DFT results

tetragonal NbBe12 intermetallic (#139), at the r2SCAN equilibrium geometry; r2SCAN+SOC; a-axis ρ₀λ figure of merit in the constant-mean-free-path approximation: 20.6 ×10⁻¹⁶ Ω m²; ρ₀λ product along c (constant mean free path approximation): 11.1 ×10⁻¹⁶ Ω m²; ρλ (constant λ, from direction-averaged σ): 16.0 ×10⁻¹⁶ Ω m²
hexagonal indium arsenide (InAs) (#186), Holt-type inversion domain boundary on (10-10), rigidly shifted along the boundary plane from the ideal structure, periodicity 30 Å; r2SCAN (remark: not checked against measurements); theoretical reference band gap, defect-free bulk: 0.139 eV
polar orthorhombic (Pca21) Hf0.5Zr0.5O2 with Be on 9.38% of the cation sites and compensating vacancies on 4.69% of the O sites, zero external stress, one Zr15Hf14Be3O61 SQS supercell, one domain, index 1 for the long axis and 3 for the polar axis, pointing along P relative to fluorite; LDA (remark: not checked against measurements); d33: -1.5 pm/V; d31: -0.6 pm/V; d32: -1.7 pm/V; d15: 0.1 pm/V; d24: 7.1 pm/V; effective piezoelectric coefficient d33,f of a clamped film along c: -2.34 pm/V
an isolated pair of neutral Ne and Sb atoms, lowest electronic state found, relative to the separate atoms; scalar-relativistic ωB97M-V (remark: not checked against measurements); energy relative to the separated atoms at R = 3 Å: 0.107 eV; energy relative to the separated atoms at R = 3.25 Å: 0.042 eV
Si(001)-2×1 surface with a single subsurface P atom beneath the reactive site, otherwise clean, reaction SiH3* → SiH2* + H* (decomposition of an adsorbed fragment; the group's H moves to a surface Si atom that is three or more bonds from its site, and its Si atom bonds to a surface Si atom that is two bonds from its site) at the two atoms of one dimer (Si-SiH3 and Si-H), surface supercell of 2.36 nm²; r2SCAN+rVV10 (remark: a bare dimer is flat rather than buckled in some state); zero-point correction to ΔE_rxn: 0.02 eV
gaseous CrO2Cl(NH2), name: amidochlorodioxochromium; ωB97X-D3(BJ); Cr–O distance (center to ligand): 1.539 Å; distance between Cr and Cl: 2.143 Å; distance between Cr and N: 1.771 Å; θ(Cl–Cr–N): 110 °; θ(Cl–Cr–O): 109 °; θ(N–Cr–O): 109 °
a free-standing (01-12) film of 14 cation layers cut from α (corundum, R-3c) Ga2O3, indexed on a 5.0 × 5.0 × 13.4 Å cell, bare; r2SCAN+rVV10 (remark: not checked against measurements); average Bader charge per cation in cation layer 1 from each surface, both sides averaged: 1.92 e; average Bader charge per cation in cation layer 2 from each surface, both sides averaged: 1.96 e; average Bader charge per cation in cation layer 3 from each surface, both sides averaged: 1.98 e; average Bader charge per cation in cation layer 4 from each surface, both sides averaged: 1.98 e; average Bader charge per cation in cation layer 5 from each surface, both sides averaged: 1.98 e; average Bader charge per cation in cation layer 6 from each surface, both sides averaged: 1.98 e
uncharged aqueous species [Sr(HPO4)(H2O)7], square antiprismatic, singlet, ligand bound by 1 phosphoryl O, protonated at phosphoryl O; ligand, in any protonation state: phosphate; B3LYP-D4/C-PCM with no outer waters; bond length from Sr to the ligand's phosphoryl O: 2.575 Å; r_min(Sr–O_water): 2.592 Å; longest Sr–OH2 bond length: 2.708 Å
wurtzite Al0.67Sc0.33N with charge-compensating vacancies on 2.08% of cation sites and 2.08% of N sites, cell relaxed to zero stress, single Al31Sc16N47 SQS, all units switched together via the layered hexagonal phase; r2SCAN (remark: not checked against measurements); energy barrier for polarization reversal: 64.1 meV per formula unit; energy of the switched state referenced to the as-built state, dopants staying on the same sites: -3.6 meV per formula unit
clean (110) facet of W, reaction [C4H7O]* + HfCp2Me2 → Me* + [C4H7O]Hf(C5H5)2Me* (HfCp2Me2 = bis(cyclopentadienyl)dimethylhafnium) at a full inhibitor layer of butanal (bound by butanal → C4H7O* + ½ H2; 4.0 per nm²), less one molecule per cell,, supercell area of 1.48 nm²; optB88-vdW//r2SCAN+rVV10 (remark: not checked against measurements); TS energy relative to separated reactants: 0.11 eV; activation energy from the adsorbed state: 1.16 eV; ΔEr for forming the adsorbed products from the non-interacting reactants: -1.27 eV
Al (Fm-3m); RPBE; lattice parameter along the a axis: 4.062 Å [experiment: a = 4.04 Å (fcc, 298 K)]
amorphous In-Zn oxide (In:Zn = 1:5), O atom (bonded to 1 In and 3 Zn at 1.94 to 2.17 Å) (the lower in coupling of 2 such), defect-free, quenched sample 1; HSE06 on r2SCAN geometries (remark: such values missed their lab check; a learned potential made the glass); ¹⁷O C_Q: -3.02 MHz
[TiO(H2O)5]²⁺ + C2H2O4 ⇌ [TiO(C2H2O4)(H2O)4]²⁺ + H2O in water, ligand, in any protonation state: oxalate; LC-ωPBE-D3(BJ)/SMD//B3LYP-D4 with no outer waters (remark: not checked against measurements, and ωB97M-V/SMD's mean absolute error on binding constants is 8.1 log units); base-10 logarithm of the equilibrium constant at 25 °C: -4.1
H-covered Si(110), reaction Ge2H6(g) + H* → GeH3* + GeH4(g) (exchange with a surface group; the molecule's Ge atom gives one of its own H atoms to the leaving group, and takes the surface's) at a surface Si atom, 1.25 nm² cell; r2SCAN+rVV10 (remark: not checked against measurements); energy of adsorption before reaction, with negative values for bound states: -0.23 eV; energy of reaction between isolated reactants and isolated products: -0.06 eV; reaction energy excluding product desorption (separated reactants to adsorbed products): -0.22 eV; desorption energy E_des (gaseous product): 0.16 eV
gaseous AuMe(C2H4)⁻, doublet, anion of: (ethylene)(methyl)gold; ωB97X-D3(BJ); shortest center-to-ligand Au-C distance: 2.096 Å; max. central atom-ligand distance d(Au-C): 2.909 Å; C-Au-C2H4 angle: 163 degrees
monoclinic HfO2 (#14), N-on-O substitution, charge 0, spin 1/2, on the O site with 3 Hf at a mean 2.08 Å, about C1 symmetry, nucleus: O with 3 Hf at 2.04 to 2.14 Å, 2.8 Å from the atom with the most spin; r2SCAN on HSE06 geometries (remark: this charge is never the stable one); ¹⁷O quadrupolar coupling constant CQ: -0.61 MHz; Voronoi atomic spin population ρ: 0.035 electrons
F-covered Ru(0001) (4.0 F atoms per nm² on the terrace), etch step *RuF3 + *F → RuF4(g) (the Ru is an adatom, and takes F from the terrace), cell area 1.01 nm²; r2SCAN+rVV10 (remark: not checked against measurements; a structure isn't fully relaxed); reaction energy to the adsorbed products, before desorption: 0.48 eV; reaction energy to the adsorbed product in its lowest form found: 0.28 eV
SnF4(001) surface, reaction SnCl* + F* + HCl(g) → SnCl2* + HF(g) at a top Sn atom (originally bonded to 6 F), cell area 1.65 nm²; r2SCAN+rVV10 (remark: not checked against measurements; a state may be metastable); reaction energy of the ligand's uptake: 0.50 eV
cubic Mo (#229), H interstitial defect; PBEsol (remark: not checked against measurements); relative formation energy of H (most stable site = 0): 0.00 eV
elementary step COH* → CO* + H* on the Ru/Si-terminated (110) surface of RuSi in the CsCl structure type; rev-vdW-DF2 (remark: this method missed its lab check); energy barrier for the surface reaction from the adsorbed initial state: 0.74 eV
NiAl (Pm-3m), (301) surface, unreconstructed, vicinal to Al-ended (100), second lowest-energy edge termination in PBEsol at midway chemical potentials, whose least coordinated atom is Al with 6 neighbours, with 0.5 more Al atoms per period than the crystal and its terraces would have; LDA on rescaled PBEsol geometries (remark: not checked against measurements; may include a rearrangement that the flat terrace's cell can't make); surface formation energy (chemical potentials midway between the pure elements' limits): 2.50 J m-2
Al at the Σ3(111)[1-10] coherent twin boundary in fcc Cu, substitutional (Cu replaced), solute loading 6.02 atoms per nm²; PBEsol + Landauer transport (remark: the same calculation in r2SCAN missed its lab check on pure metals' clean boundaries; the solute hardly binds there; the solute's site lies off the boundary plane; may not be converged); ΔγGB (specific resistance change from the clean GB): 0.0626 fΩ m²; specific resistance: 0.0893 fΩ m²; electron reflection coefficient R (mean): 9.05 %; Landauer conductance per unit area: 1.014 ×10¹⁵ S/m²
hydroxylated Al2O3(0001) facet (alpha phase, bridge-site OH at 15.3 per nm²), etch step *Al + *OH + HF(g) + NH3(g) → *Al-F + H2O(g) + NH3(g) (HF turning OH into H2O, with NH3 as the proton's relay), cell area 1.37 nm²; RPBE//r2SCAN+rVV10 (remark: not checked against measurements; a surface atom is also pulled from its site); E_rxn, isolated reactants to isolated products: 0.74 eV; E(adsorbed products) − E(separated reactants): 0.48 eV
quartz (SiO2) (#154), Si self-interstitial, overall spin moment 0 μB when the defect charge is +2, 1 μB when it is +1, metastable arrangement when it is +1; r2SCAN (remark: such energies were too low in their lab check); vertical transition energy for radiative electron capture, initial charge state +2: 0.91 eV; vertical absorption energy for exciting an electron from the defect at charge +1 to the conduction band: 3.97 eV; vertical emission energy for radiative hole capture at charge state +1: 2.63 eV; vertical absorption energy for exciting a valence band electron to the defect at charge +2: 5.69 eV
In-Zn-O in the amorphous phase, cation composition In:Zn = 5:1; G0W0@r2SCAN (remark: a learned potential made the glass; larger cells give narrower gaps); theoretical bandgap with tail states included: 2.08 eV
amorphous In-Ga oxide (In:Ga = 1:5), O atom (bonded to 1 In and 2 Ga at 1.83 to 2.23 Å), defect-free, quenched sample 2; HSE06 on r2SCAN geometries (remark: such values missed their lab check; a learned potential made the glass); ¹⁷O C_Q: 4.86 MHz
Si0.5Ge0.5(100)-(2×1), with one H on each dimer atom, C atom (in C2H5O; bonded to 2 H, O and C) of reacted MeCHO (turned into C2H5O (with H from the slab, on Si)), coverage 0.82 per nm²; HSE06 ΔSCF on r2SCAN+rVV10 geometries (remark: not checked against measurements; one random arrangement of the alloy; other products may be lower); core-level C 1s binding-energy shift (relative to C bonded to H, O and C in gaseous MeCHO): -3.28 eV
electron-attachment-induced cleavage of vapor-phase WO2Cl into neutral WO2 and the atomic chlorine anion; r2SCAN-D4//ωB97X-D3(BJ) (remark: not checked against measurements); thermochemical threshold at 0 K: 1.40 eV
amorphous InGaZnO4 of low density (5.24 g/cm³), O atom (bonded to 2 In and 2 Zn at 2.00 to 2.18 Å), defect-free, quenched sample 8; HSE06 on r2SCAN geometries (remark: such values missed their lab check; a learned potential made the glass); ¹⁷O C_Q: -2.74 MHz
surface reaction CHCHCHCCCHO(ads) + O(ads) → CCHCHCCCHO(ads) + OH(ads) on Ir(211); r2SCAN+rVV10//rev-vdW-DF2 (remark: the same calculation in rev-vdW-DF2 missed its lab check); E_act vs. separately adsorbed reactants: 1.68 eV
gas-phase dissociative ionization e⁻ + CH2OMe → OCH3 + CH2⁺ + 2 e⁻, parent molecule: methoxymethyl radical; B2GP-PLYP-D3(BJ)//ωB97X-D3(BJ) (remark: not checked against measurements); thermochemical threshold at 0 K: 14.38 eV
F loss from Ta(NH2)F* to give Ta(NH2)* and F* on the N-terminated (10-11) facet of epsilon-TaN; harmonic transition-state theory on RPBE//rev-vdW-DF2; log10 kf(200 °C) in s⁻¹: 1.7; log10 kf(300 °C) in s⁻¹: 3.5; log10 kf(400 °C) in s⁻¹: 4.9; log10(k_rev/s⁻¹) at 300 °C, per site at unit coverages: 7.6